Calculated properties

- ordered Sc₀.₁₂₅In₀.₈₇₅N (space group C2/m, #12): GFN1-xTB (tight binding) volume 12 Å3/atom